monoclinic zirconium oxide (space group No. 14), complex formed by a scandium atom occupying a zirconium lattice site and a titanium atom occupying a zirconium lattice site, charge 0, spin 1/2, about C1 symmetry, nucleus: Zr with 7 O at 2.04 to 2.26 Å, 2.18 Å from the atom with the most spin by PBEsol on HSE06 geometries (remark: a lower, rearranged state exists; the isotropic part lacks core polarization) => ⁹¹Zr anisotropic hyperfine coupling constant b (A∥ = a + 2b) 0.18 MHz